{"formula": "Br-passivated 2×1 Si(100) surface with each dimer atom capped by a single Br", "case": "one impact of a neutral 25 eV Ar atom, polar angle 0°, aim offset 0.1 Å from the middle of the largest open gap between the top atoms, incoming line 1.90 Å from Si (1.2 Å below top) and 0.15 Å from Si (2.5 Å below top), 0 K substrate, at the moment the projectile feels the largest force", "xc": "r2SCAN", "remark": "not checked against measurements; one trajectory, not a mean", "relative potential energy (reference: substrate at rest, projectile far from the surface) [eV]": 13.77}